Simulation summary

When a single As vacancy near where Al$_{2}$O$_{3}$ meets the Ga-terminated (001) face of GaAs (site 7.6 Å inside GaAs from interface 1, where the upper (001) face of GaAs, terminated by cations, meets Al$_{2}$O$_{3}$, with 4 Ga nearest neighbours) is calculated with HSE06 (remark: one site in one model; this method missed its lab check), the Fermi level position above the GaAs VBM where the stable charge state changes between +1 and -1 is 0.67 eV, the CTL (+1/-1) depth below the GaAs CBM is 0.58 eV, the +1/-1 trap level above the valence band edge of amorphous Al$_{2}$O$_{3}$ is 3.40 eV and the thermodynamic transition level (+1/-1), energy below the conduction band minimum of amorphous Al$_{2}$O$_{3}$ is 2.04 eV.